Crystal	Symmetry	Theory	Remark	top zone-centre optical mode [cm⁻¹]
NiAgCu6	P2/m	PBEsol	without LO-TO splitting	278